We ran ωB97M-V/SMD//B3LYP-D4 on the oxidative attack of Cl2 on the Ga–As bond of the Ga(OH)2(H2O)–AsH2 cluster model of GaAs in water (1 M etchant, +3 explicit H2O, multi-step oxidation) (remark: this method missed its lab check; rough, as its top isn't a saddle; the metal has fewer neighbors than in many solids, so may react far more easily than its film; the metal may hold too few waters; ωB97M-V's barriers on metals are below measured ones) and found that its overall free-energy barrier ΔG‡ (25 °C, largest climb from the reactants or any earlier minimum) is 9.3 kJ/mol and its log₁₀(k_TST/s⁻¹) per bond (25 °C, [etchant] = 1 M) is 11.2.